Computed values

[rev-vdW-DF2 on r²SCAN+rVV10 geometries] one Br atom on free-standing monolayer 1H-MoS2 with two S vacancies, one in each face and as close as they can be, at the transition state for passing through (remark: bonds of the sheet break open; new bonds form within the sheet): magnetic moment from the integrated net spin density = 1 μB
[HSE] H interstitial near the Al2O3–Ge(001) interface, 7.0 Å into the Ge from interface 2, the lower (001) face of Ge against Al2O3, bonded to 2 Ge at charge +1, bonded to 1 Ge at charge -1 (remark: one site in one model): total spin magnetisation in charge state +1 = 0.00 μB, d(H–Ge), shortest bond of the H atom, q = +1 = 1.651 Å, IAO atomic charge of H for the defect in charge state +1 = -0.10 e